Computed values

crystal	functional	remark	(+1/0) level relative to the valence band maximum [eV]	(+1/0) level's depth below the conduction band minimum [eV]	(+1/0) charge transition level relative to the vacuum level [eV]	(0/-1) level relative to the valence band maximum [eV]	(0/-1) level's depth below the conduction band minimum [eV]	(0/-1) charge transition level relative to the vacuum level [eV]
Br-for-Se substitution in a freestanding 2H-phase MoSe<sub>2</sub> monolayer	r2SCAN+rVV10 + spin-orbit coupling	such values missed their lab check	0.92	0.55	-4.57	1.64	-0.17	-3.84